We ran r²SCAN on tetragonal YOF and found that its rms displacement along one axis at 0 K (Y) is 0.035 Å, its rms displacement along one axis at 0 K (O) is 0.053 Å and its rms displacement along one axis at 0 K (F) is 0.065 Å.
When monoclinic LiGaCl4 (space group No. 14) is calculated with r²SCAN, the rms displacement along one axis at 0 K (Li) is 0.116 Å, the rms displacement along one axis at 0 K (Ga) is 0.052 Å and the rms displacement along one axis at 0 K (Cl) is 0.069 Å.
When Ruddlesden–Popper LiLaTiO4 is calculated with r²SCAN, the rms displacement along one axis at 0 K (Li) is 0.086 Å, the rms displacement along one axis at 0 K (La) is 0.032 Å, the rms displacement along one axis at 0 K (Ti) is 0.038 Å and the rms displacement along one axis at 0 K (O) is 0.059 Å.
We ran r²SCAN on orthorhombic NbPt3 (space group No. 59) and found that its rms displacement along one axis at 0 K (Nb) is 0.033 Å and its rms displacement along one axis at 0 K (Pt) is 0.029 Å.
We ran r²SCAN on gallosilicate sodalite Na4Ga3Si3O12Cl and found that its rms displacement along one axis at 0 K (Na) is 0.068 Å, its rms displacement along one axis at 0 K (Ga) is 0.040 Å, its rms displacement along one axis at 0 K (Si) is 0.043 Å, its rms displacement along one axis at 0 K (O) is 0.060 Å and its rms displacement along one axis at 0 K (Cl) is 0.067 Å.
We ran r²SCAN+U on trigonal AgZnFeF6 (space group No. 163) and found that its rms displacement along one axis at 0 K (Ag) is 0.048 Å, its rms displacement along one axis at 0 K (Zn) is 0.048 Å, its rms displacement along one axis at 0 K (Fe) is 0.045 Å and its rms displacement along one axis at 0 K (F) is 0.068 Å.
We ran r²SCAN on tetragonal Ba3Fe2O5Te (space group No. 123) and found that its rms displacement along one axis at 0 K (Ba) is 0.036 Å, its rms displacement along one axis at 0 K (Fe) is 0.041 Å, its rms displacement along one axis at 0 K (O) is 0.061 Å and its rms displacement along one axis at 0 K (Te) is 0.039 Å.
We ran r²SCAN+rVV10 on rhombohedral Pt2S3 (space group No. 166) and found that its rms displacement along one axis at 0 K (Pt) is 0.028 Å and its rms displacement along one axis at 0 K (S) is 0.045 Å.